First-principles data

Within DFT-LDA, an Ir substitutional on Pd (Ir_{Pd}) in Ba₄PdP₂ (I4̄2d) (1 out of 4) (remark: doubtful: it includes the strain energy of another functional's geometry) is found to have a substitution energy E_sub of 1.6 eV.

Within DFT-LDA, the (110) surface of RuNi₂Cu (P4/mmm) (slab thickness = 5.4 Å) is found to have a work function φ of 4.9 eV.

The (112̄0) surface of KScSe₂ (R3m) (slab thickness = 17.7 Å) was studied in HSE06 hybrid DFT, where its theoretical bandgap equals 2.4 eV.

Within SevenNet-0 (machine-learned potential), Mg₂AgGaS₄ (I4̄2m) is found to have a G_VRH of 18.29 GPa, a VRH-averaged elastic modulus E of 49.31 GPa, a C11 of 68.99 GPa, a C12 of 46.22 GPa, a C13 of 46.75 GPa and a C33 of 68.07 GPa.

Within DFT (PBEsol), NbFeNiGa (I4̄m2) is found to have a volume of 13 A^3/atom.

The (112̄0) surface of VWAl (P3m1) (slab thickness = 10.8 Å) was studied in DFT (PBEsol), where its work function φ equals 4.7 eV.

ordered HgSe₀.₁₂₅S₀.₃₇₅Te₀.₅ (C2) was studied in Stillinger-Weber (force field), where its vt (polycrystal) equals 1.444 km s⁻¹ and its Debye characteristic temperature from elastic data equals 156.5 K.

GeSi₇C₇Sn (Cm) was studied in optB88-vdW, where its DOS near EF (about ±0.4 eV) equals 0.075 states/eV per atom.

Within HSE06 hybrid DFT, the (10-10) surface of MgCd2Se3 (P-3m1) (3.4 Å film) is found to have a conduction band minimum below the vacuum level of 4.2 eV.

A neutral S interstitial (Sᵢ) in TaMo₃SSe₇ (P3m1) (36 atoms per supercell) was studied in HSE06+D3(BJ), where its DOS near EF (about ±0.4 eV) equals 0.212 states/eV per atom.

A neutral vacancy on the As sublattice (V_{As}) (site 1 of 5) in ordered In₀.₁₂₅Al₀.₈₇₅P₀.₁₂₅As₀.₈₇₅ (Cm) (32 atoms per supercell) was studied in HSE06 hybrid DFT, where its theoretical widest gap in the density of states around EF equals 0.516 eV and its theoretical highest occupied to lowest unoccupied eigenvalue gap equals 0.000 eV.

Within r2SCAN meta-GGA, the (010) surface of FeCo₆Ga₅ (Cmmm) (slab thickness = 18.1 Å) (remark: doubtful: it includes the strain energy of another functional's geometry) is found to have a surface energy σ of 1.5 J/m2.

Within DFT (PBEsol), a neutral vacancy on the As sublattice (V_{As}) (site 1 of 2) in ordered Sc₂AsSe₀.₅S₀.₅ (P2/m) (32-atom cell, μi = μi(pure element)) is found to have a ΔEf of 3.2 eV.

Within HSE06 hybrid DFT, a Ga substitutional on Al (Ga_{Al}) (site 2 of 3) in La₂Ir₃CuAl₄ (C222) (1 out of 12) is found to have a substitution energy E_sub of 0.2 eV.

Within HSE06 hybrid DFT, neutral antisite Sc on the Co sublattice (Sc_{Co}) in Sc₅Co₂Ag (Fmmm) (32-atom cell, μi = μi(pure element)) (remark: doubtful: it includes the strain energy of another functional's geometry) is found to have a ΔEf of 1.7 eV.

The (112̄0) surface of YGaN₂ (P3m1) (slab thickness = 5.3 Å) was studied in TM (remark: doubtful: the cell isn't fully relaxed), where its surface energy σ equals 1.1 J/m2.

Within DFT (PBEsol), the (010) surface of ScPtGa (Pnma) (slab thickness = 6.5 Å) is found to have a DOS near EF (about ±0.2 eV) of 0.710 states/eV per atom.

Within DFT-LDA, a neutral Ti-on-Li antisite in LiTi3O6 (R3) (40-atom cell) is found to have a DOS near EF (about ±0.4 eV) of 0.478 states/eV per atom, a total magnetization of the cell of 0.001 μ_B and a maximum atom-resolved spin moment of 0.001 μ_B.

A neutral vacancy on the Cu sublattice (V_{Cu}) (next to 1 Ag, 3 Au, 2 Cu and 4 Sn) in AgAu₃Cu₂Sn₂ (Pm) (32 atoms per supercell) was studied in HSE06 hybrid DFT, where its DOS near EF (about ±0.4 eV) equals 0.274 states/eV per atom.

Within DFT (PBEsol), a N substitutional on O (N_{O}) in CaCu₃Sn₄O₁₂ (Im3̄) (1 out of 24) is found to have a total magnetization of the cell of 5 μ_B and a maximum atom-resolved spin moment of 0.604 μ_B.

Within r2SCAN meta-GGA, K at the Rb position in rubidium palladium hydride Rb$_{2}$PdH$_{4}$ (I4/mmm, #139) (substituted fraction x = 1/8) is found to have a unit cell dimension a of 6.047 Å, a unit cell dimension c of 8.018 Å, a doped-site bond distance d_avg, averaged over the 8 nearest neighbours of 2.898 Å and a volumetric strain based on volume per atom of -1.577 %.

Within SevenNet-0 (machine-learned potential), a N substitutional on O (N_{O}) in SrRuTeO₆ (P312) (1 out of 18) is found to have a substitution energy E_sub of 3.1 eV.

Within r²SCAN-L, Ta₂Nb₂MoP₅ (P6̄m2) is found to have a DOS near EF (about ±0.4 eV) of 0.314 states/eV per atom.

A sheet of ScOBr (Pmmn) (1 layer) was studied in r²SCAN+D3(BJ)-ATM, where its ionisation energy equals 7.6 eV.

Ti₂CoNi₂Si₁₀ (R3̄m) was studied in DFT (PBEsol), where its DOS near EF (about ±0.4 eV) equals 0.304 states/eV per atom.

Na substituting for Hf (13-fold site) in Hf3Te2 (I4/mmm) (1 in 15) was studied in PET-MAD-S 1.6 (machine-learned potential) (remark: doubtful: it includes the strain energy of another functional's geometry), where its substitution energy E_sub equals 1.3 eV.

Within SevenNet-0 (machine-learned potential), TiNiCu2 (P21/m) (remark: doubtful: it relaxed to a cell whose proportions differ from the given one's by over 8%) is found to have a G_VRH of 27.22 GPa, a VRH-averaged elastic modulus E of 76.57 GPa, a Poisson's ratio (Hill) of 0.406, an aggregate compressional wave velocity VP of 4.714 km s⁻¹, a vt (polycrystal) of 1.873 km s⁻¹ and a Debye characteristic temperature from elastic data of 272.2 K.

ordered Ba₀.₅Sr₀.₅SnF₆ (R3̄m) was studied in r2SCAN meta-GGA, where its absorption edge at α = 10 μm⁻¹ equals 7.014 eV, its R at 589 nm equals 4.105 %, its real refractive index (589 nm) equals 1.508, its optical constant k at λ = 589 nm equals 0.000, its real refractive index (193 nm) equals 1.745 and its optical constant k at λ = 193 nm equals 0.031.

Within DFT (PBEsol), the (110) surface of Ni₅Ge (Cmme) (slab thickness = 8.1 Å) is found to have a magnetic moment per atom of 0.2 Bohr magnetons per atom.

A (110) film of NbPt₂ (~10 Å thick) was studied in DFT (PBEsol), where its DOS near EF (about ±0.2 eV) equals 0.614 states/eV per atom.

Within DFT (PBEsol), the (001) surface of perovskite YbVO₃ (slab thickness = 5.2 Å) (remark: doubtful: the result may have an error that comes from the set-up or the analysis) is found to have a maximum atom-resolved spin moment of 0.825 μ_B.

Hg substituting for In in Mg9AgIn2 (P4/mmm) (1 in 8) was studied in SCAN+rVV10 (remark: doubtful: it includes the strain energy of another functional's geometry), where its substitution energy E_sub equals -0.3 eV.